Computed values

With HSE06 hybrid DFT, we obtain for F on O's site next to a vacancy of Y in cubic Y2O3 (Ia-3) (charge -1, spin 1/2, on the Y site with 6 O at a mean 2.28 Å, about C1 symmetry, nucleus: O with 3 Y at 2.28 to 2.40 Å, with the most spin) (remark: this charge is never the stable one) an a_iso(¹⁷O) of -40.8 MHz, an anisotropic part b of the ¹⁷O hyperfine interaction (A∥ = a_iso + 2b) of -126 MHz, an e²qQ/h for ¹⁷O of -16.0 MHz, an EFG asymmetry parameter η of 0.03, a net spin within the atom's Voronoi cell of 0.887 electrons and a local s-channel spin population (PAW-sphere projection) of 0.012 electrons. With PBEsol on r2SCAN geometries, we obtain for Cd on Al's site in V2AlC (P63/mmc) (remark: not checked against measurements) a solution energy of Cd relative to bulk Cd and bulk Al of 1.11 eV. Calculations on an anatase-type TiO2–GeO2 superlattice with (100) stacking (2 and 1 cation planes in turn, stress-free, space group Imma, the ideal anatase cell's axes, single domain at 0 K and fixed strain) with DFT (PBEsol) (remark: the same calculation in r2SCAN+rVV10 missed its lab check) yield a relative permittivity perpendicular to the layers, evaluated between ±1 MV/cm of 32.5, an induced dipole moment per unit volume perpendicular to the layers at 1 MV/cm of 2.79 μC cm⁻² and a Wst (1 MV/cm, E ⊥ layers) of 1.39 J/cm³. Calculations on the etch step (*O)SiF3 + F(g) → *O• + SiF4(g) (F• breaking the last Si-O back bond, from the Si side; once the site has reacted with 2 HF) on amorphous SiO2 (4.1 F nm⁻²) (initial Si site coordination: 3 F at 1.56/1.57/1.57 Å + 1 O at 1.60 Å, A_cell = 1.45 nm²) with HSE06-D3(BJ)//r2SCAN+rVV10 with a CCSD(T) cluster correction (remark: this method missed its lab check on barriers; no saddle was found; one patch of a glass that a learned potential made; one site of one small amorphous model; semilocal DFT tends to lower or remove radicals' barriers; the surface is metastable, as it has a lower form) yield a largest cumulative energy rise from any state to a later one on the reaction and desorption pathway of 0.42 eV. With r2SCAN meta-GGA, we obtain for an O atom (bonded to 1 In and 2 Ga; 2.63 Å from the defect) at an O vacancy (charge +2; the missing O was bonded to 2 In and 1 Ga; nearest metals In at 1.7 Å, Ga at 2.1 Å, In at 2.5 Å, Ga at 2.8 Å and Zn at 3.0 Å) in amorphous indium gallium zinc oxide with an atomic ratio of In:Ga:Zn = 2:3:1 (remark: such values missed their lab check; a learned potential made the glass; includes a lasting rearrangement of the glass) an oxygen-17 quadrupolar coupling C_Q of 5.62 MHz and an EFG asymmetry parameter η of 0.51. With rev-vdW-DF2, we obtain for the band of the rock of CH2 bonded to C and N (mixed with the rock of CH3 bonded to C; the higher in wavenumber of 2 such; one mode per cell) at the reacting site before the step O-SiH2(NEt2)* + H2O → O-SiH2(OH)* + HNEt2 (earlier: SiH2(NEt2)2 binds at O-H and loses NEt2 as HNEt2) on OH-terminated amorphous InGaZnO4 (6.9 OH nm⁻²) (1.2 nm² supercell) (remark: not checked against measurements; one small patch, and a learned potential made the glass) an infrared intensity per cell for polarization perpendicular to the surface of 1.9 km/mol. With r2SCAN meta-GGA, we obtain for an O atom (bonded to 1 In and 2 Ga; 2.85 Å from the defect) at interstitial H (charge -1; as a hydroxyl; nearest metals Ga at 2.5 Å, Ga at 2.6 Å, Ga at 2.8 Å, Ga at 3.0 Å and Ga at 3.2 Å) in amorphous oxide of In and Ga in the atomic ratio 1:5 (remark: not checked against measurements; a learned potential made the glass; metals trap two of the electrons, and in HSE06 such forms are almost never as stable as charge +1; includes a lasting rearrangement of the glass; without the cell's charged background, about 0.2 eV higher per unit of positive charge; with the core hole its sign may differ) an O 1s BE shift (initial state only) vs. mean O BE of the defect-free film of -0.12 eV and an initial-state ΔBE(O 1s) vs. the same atom without the defect of 0.19 eV. With r2SCAN+rVV10, we obtain for cubic zinc-blende ZnS with 41.7% of the cations substituted by Cd (stress-free, Zn28Cd20S48 SQS supercell, one configuration) (remark: not checked against measurements) a unit-cell edge length a of 5.564 Å. Calculations on a Si vacancy near the SiO2/Si(111) interface (site with 4 bonded Si neighbours, 4.9 Å into Si from interface 1) with HSE06 hybrid DFT (remark: one site in one model; one charge is only metastable; a nearby site is lower; a lower state of another sort isn't counted; this method missed its lab check) yield an unrelaxed charge transition level (+1 → 0, initial-state geometry) with respect to the valence band top of Si of 0.20 eV, an E_rel (q: +1 → 0, after the vertical transition) of 0.23 eV and a mass-weighted distortion ΔQ (+1/0) of 5.2 amu^½ Å. Calculations on the reaction N-H* + Ti(C5Me5)(OMe)3 → N-Ti(C5Me5)(OMe)2* + MeOH (first ligand exchange) on NH2/NH-terminated β-Si3N4(0001) (6.0 and 6.0 nm⁻², respectively) (1.50 nm² surface cell) with HSE06-D3(BJ)//r2SCAN+rVV10 with a ωB97M-V cluster correction (remark: not checked against measurements) yield a reactant Ead (negative for exothermic adsorption) of -0.97 eV, a reaction energy after byproduct desorption, relative to the separated reactants of -0.03 eV, a reaction energy from isolated reactants to adsorbed products (before desorption) of -0.49 eV and a desorption energy of the gaseous byproduct of 0.46 eV. With B3LYP-D4/C-PCM, we obtain for the second saddle point for aqueous scission of the Zr-O bond in ZrF3-OSi(OH)3 by HF (Zr silicate cluster model) (3 further explicit waters, etchant at 1 mol/L, a path on which the metal first binds the new group; at this point: H transfer) a Zr–O_LG distance (LG: leaving group) of 2.217 Å and a magnitude of the imaginary vibrational frequency of 537 1/cm. With rev-vdW-DF2, we obtain for an ordered monolayer of the sulfonic acid C10H5F17O3S (R-SO3H → RSO3* + H*, R = 1H,1H,2H,2H-perfluorodecyl, H* on a surface anion) on pristine (100) face of MgO (2.84 molecules per square nanometre, with 1 in the computational cell) (remark: this kind of calculation missed its lab check; such changes were mostly too negative) a surface-dipole contribution to the work function change on coating (vacuum-level step, no band bending) of 1.83 eV. With rev-vdW-DF2//r2SCAN+rVV10, we obtain for the etch step *TaO + *F → TaOF(g) (the Ta is an adatom, and takes F from the terrace) on Ta(110) with a terrace F coverage of 7.3 nm⁻² (surface unit cell of 1.23 nm²) (remark: not checked against measurements) a ΔE_rxn including desorption of the products of 4.95 eV, a reaction energy to the adsorbed products, before desorption of 0.03 eV, a desorption energy of the product molecule of 4.92 eV, an energy change to the adsorbed product in its lowest-energy binding mode found of -0.25 eV and an E_des of the product from its lowest-energy adsorbed state found of 5.20 eV. With RPBE on r2SCAN+rVV10 geometries, we obtain for free-standing monolayer 1T-PtSe2 with one Pt vacancy and one adsorbed Ga atom (remark: not checked against measurements; a trap on the path costs more to leave; from below, a trap on the path costs more to leave; leaving the opening costs more) an energy barrier for penetration through the sheet from above, measured from the landing site of 0.01 eV and an Eb(bottom→top) through the sheet, referenced to the landing site of 0.93 eV. With transition-state theory on r2SCAN+rVV10, we obtain for single Se atom on free-standing 1H-MoS2 (monolayer), O_S substitutional defect on the upper face (remark: not checked against measurements; bonds of the sheet break open; new bonds form within the sheet; the atom probably desorbs more easily than it passes; rough, by a factor of ten or more; no tunnelling) a log10 of the rate of crossing the barrier through the sheet in s⁻¹, from where it lands from above, 25 °C of -111.3, a log10 of the prefactor for crossing the barrier through the sheet in s⁻¹ (from where it lands from above, 25 °C) of 11.8, a log10 of the rate of crossing the barrier through the sheet in s⁻¹, from where it lands from above, 400 °C of -42.7 and a log10 of the prefactor for crossing the barrier through the sheet in s⁻¹ (from where it lands from above, 400 °C) of 11.8. Calculations on substitutional P on the Si site near the Si(001) surface covered with Si3N4 (in the silicon, 1.2 Å away from interface 1) with HISS (remark: one site in one model; shallow levels aren't counted) yield a defect charge stable across the Si bandgap of 1 e. Calculations on AlH(CH3) adsorbed on the mixed aluminum/rhodium-terminated (110) face of RhAl already covered with 5.9 chlorine atoms per square nanometer (1.01 nm² surface supercell) with r2SCAN+rVV10//rev-vdW-DF2 (remark: the same calculation in rev-vdW-DF2 missed its lab check on clean surfaces) yield an E_f relative to Al(s) and CH4(g) of -1.56 eV. Calculations on Ti diffusion along the coincidence-site-lattice interface between Cu(111) and Ta-terminated WC-structured TaN(0001) (4:3 coincidence cell, rotation angle 30°, TaN strained by -0.6% and -0.6%) with RPBE (remark: the same calculation in r2SCAN missed its lab check; an idealized interface) yield a Ti_Cu–V_Cu pair migration barrier along [-101] of 0.60 eV and a Ti_Cu–V_Cu pair migration barrier along [1-21] of 0.60 eV. With r2SCAN meta-GGA, we obtain for interstitial N paired with Mn substituting for Cu in CuAl2 (I4/mcm, No. 140) (theta-phase crystal structure, 96 atomic sites per supercell) a Mn–N distance in the lowest-energy configuration found of 3.87 Å. With transition-state theory with Eckart tunneling on r2SCAN-D4//ωB97X-D3(BJ), we obtain for the protonolysis reaction SiHClF2(g) + HF(g) → SiHF3(g) + HCl(g) (remark: the same calculation in ωB97M-V missed its lab check on rates) a log₁₀ of the rate coefficient in cm³ molecule⁻¹ s⁻¹ at 100 °C in the high-pressure limit of -25.3, a log₁₀ of the rate coefficient in cm³ molecule⁻¹ s⁻¹ at 200 °C in the high-pressure limit of -22.7, a log₁₀ of the rate coefficient in cm³ molecule⁻¹ s⁻¹ at 300 °C in the high-pressure limit of -21.0 and a log₁₀ of the rate coefficient in cm³ molecule⁻¹ s⁻¹ at 400 °C in the high-pressure limit of -19.8. With r2SCAN on r2SCAN+rVV10 geometries, we obtain for a C atom (in CH3; bonded to 3 H, and to 3 Cu of the surface) of the adsorbed product of the step Pt(MeCp)Me3 → Pt(MeCp)Me2* + Me* on bare Cu(111) (coverage 1.14 per nm²) (remark: the product may have lower forms) an atoms-in-molecules (AIM) charge on C in the ground state of -0.43 e, a Bader charge on C in the core-hole state, including the charge of the hole of -1.21 e and an increase in the adsorbate's Bader electron population with the core hole (an overestimate of the charge transfer) of 0.68. With DD-PBE0 on HSE06 geometries, we obtain for Mn on Ga's site next to interstitial H in wurtzite GaN (P63mc) (charge 0, spin 5/2, about C3v symmetry, nucleus: Ga with 4 N at 1.93 to 2.00 Å, 2.73 Å from the atom with the most spin, mean of 3 alike) (remark: the isotropic part lacks core polarization) an isotropic hf interaction constant a of ⁶⁹Ga of 2.03 MHz and an anisotropic part (A∥ − a_iso)/2 of the ⁶⁹Ga hyperfine interaction of 0.62 MHz. With DD-PBE0 on HSE06 geometries, we obtain for a lanthanum–gallium defect pair (La_Hf–Ga_Hf) in HfZrO4 (Pc, No. 7) (polar orthorhombic phase, Hf and Zr in alternate (001) planes, charge -1, spin 1/2, about C1 symmetry, nucleus: Hf with 7 O at 2.07 to 2.19 Å, 2.13 Å from the atom with the most spin) (remark: this charge is never the stable one; the isotropic part lacks core polarization) a ¹⁷⁷Hf isotropic hyperfine parameter a_iso of -11.5 MHz and a dipolar ¹⁷⁷Hf hyperfine coupling constant T (A∥ = a_iso + 2T) of -0.35 MHz. With r2SCAN+rVV10, we obtain for (001)-oriented polar orthorhombic HfO2 (space group Pca2_1) between short-circuited titanium-terminated TiN(111) electrodes (8 cation planes thick, rock-salt TiN strained to fit the film, abrupt single-domain model, polarization counted from cubic fluorite, with 1/2 O removed and 1/2 N added for each outermost cation at its top interface, polarized toward the top interface) (remark: not checked against measurements; a band edge is near the Fermi level in r2SCAN+rVV10, so carriers may spill into the film) an out-of-plane electric field in the film (negative when opposite to the polarization) of -4.5 MV/cm. Calculations on N_i diffusion in NbC (Fm-3m, No. 225) (P_N2 = 1 bar, hypothetical dilute solution with compound formation suppressed) with RPBE + harmonic transition-state theory on rescaled r2SCAN geometries and vibrations (remark: not checked against measurements; the defect's cell may have distorted, which slightly raises its energy; the barrier differs much at the rougher settings that chose the path) yield a log10 P (permeability in atoms/m/s, T = 100 °C) of -50.6, a log10 P (permeability in atoms/m/s, T = 400 °C) of -20.0 and a log10 P (permeability in atoms/m/s, T = 800 °C) of -5.7. With B3LYP-D4/C-PCM, we obtain for the second transition state in the aqueous cleavage of the Si-N bond of SiF3-NHSiH3 (a cluster model of silicon nitride) by F⁻ (4 further explicit waters, etchant at 1 mol/L, associative path; at this point: Si-O forms) a Si–N_LG distance (LG: leaving group) of 1.746 Å, a magnitude of the imaginary vibrational frequency of 91 1/cm, a Si···O distance for the bond being formed of 2.522 Å and an angle θ between the incipient bond and the bond to the leaving group (LG) of 82 deg. Calculations on vacancy-assisted palladium migration in WC (P-6m2, No. 187) (W-site substitutional–vacancy pair, vacancy also on the W site) with optB86b-vdW on r2SCAN geometries (remark: the same calculation in r2SCAN missed its lab check) yield a diffusion activation energy at constant vacancy concentration of 3.04 eV. Calculations on a lanthanum–carbon defect pair (La_Hf–C_O) in baddeleyite-type HfO2 (charge 0, spin 1/2, on the O site with 4 Hf at a mean 2.20 Å, about C1 symmetry, nucleus: C with 1 O at 1.40 Å, 3 Hf at 2.13 to 2.49 Å and 1 La at 2.56 Å, part of the defect and with the most spin) with HSE06 hybrid DFT yield a ¹³C hyperfine A-tensor eigenvalue closest to zero of -14.6 MHz, an intermediate-magnitude principal value of the ¹³C hyperfine tensor of -18.9 MHz, a principal ¹³C hyperfine coupling constant of largest magnitude of 150 MHz and a core spin-polarisation contribution to the ¹³C Fermi contact term of -62.8 MHz. Calculations on an In atom (neighbours O at 2.08, 2.16, 2.20, 2.34 and 2.43 Å; H at 1.84 Å; nearest metal Ga at 3.19 Å; 1.84 Å from the defect) at an O vacancy holding one H (charge -1; as H on metal; the missing O was bonded to 1 In, 2 Ga and 1 Zn; nearest metals Zn at 2.1 Å, In at 2.2 Å, Ga at 2.2 Å, Ga at 2.8 Å and Zn at 3.1 Å) in amorphous indium gallium zinc oxide with an atomic ratio of In:Ga:Zn = 1:4:1 with HSE06 ΔSCF on r2SCAN geometries (remark: not checked against measurements; a learned potential made the glass; it may ionize in a larger cell; metals trap two of the electrons, and in HSE06 such forms are almost never as stable as charge +1; without the cell's charged background, about 0.2 eV higher per unit of positive charge) yield an EB(In 3d) − ⟨EB(In 3d, defect-free film)⟩ of -0.72 eV. Calculations on interstitial O in amorphous In2O3 with DD-PBE0 (remark: a learned potential made the glass; not checked against measurements, and a related check on crystals missed) yield a standard deviation of the (0/-2) charge transition level over sites of 0.21 eV and a site-to-site spread (1σ) in the (0/-2) defect level position above Ev of 0.26 eV. With ωB97M-V/C-PCM//B3LYP-D4, we obtain for the aqueous reaction in which F⁻ breaks the Ge-Ge bond of the Ge model cluster Ge(GeH3)(OH)2-GeH3 (explicit solvation by 4 further H2O, 1 mol dm⁻³ etchant, by an associative mechanism) (remark: this method missed its lab check; the change with temperature is unreliable; ωB97M-V's barriers for Ge and SiGe are far above those from measured etch rates) a log10 of the pseudo-first-order Eyring rate constant per bond in s⁻¹ at 80 °C and 1 mol/L etchant of -2.8. Calculations on Pt migration by the vacancy mechanism in Mo3Si (Pm-3n) (on Mo's site, paired with a vacancy of Mo) with r2SCAN meta-GGA (remark: this method missed its lab check; an upper bound) yield a diffusion activation energy at constant vacancy concentration of 1.79 eV.